First-principles data

fluorinated α-Al2O3(0001) with 10.2×10¹⁴ F/cm², reaction Al* + 3 F* + 3 HNMe2(g) → Al vacancy + Al(NMe2)3(g) + 3 HF(g) at a top Al atom (originally bonded to 3 F and 3 O), reconstructed surface, 1.37 nm² cell / rev-vdW-DF2//r2SCAN+rVV10 (remark: r2SCAN+rVV10 missed its lab check on which materials etch; the starting site has a lower form; the surface has many rebuilt forms, and lower ones may exist) / overall reaction energy per removed atom 7.05 eV